Calculated properties

At the HSE06 level, ordered In$_{0.2}$Ga$_{0.8}$P in Imm2 shows a theoretical electronic band gap of 2.21 eV.
At the HSE06 level, Au1 Ca2 Ga3 in Cm (-2.4% uniaxial strain along [001]) shows a theoretical electronic band gap of 0.00 eV.